Calculated properties

Calculations on molybdenum replacing gallium (Mo_Ga) in GaN (Q = +2, S = 1/2, point group ~Cs) with HSE06 yield a net unpaired spin on all gallium atoms combined of 0.09 electrons, a net unpaired spin on all molybdenum atoms combined of 0.76 electrons and a net unpaired spin on all nitrogen atoms combined of 0.16 electrons.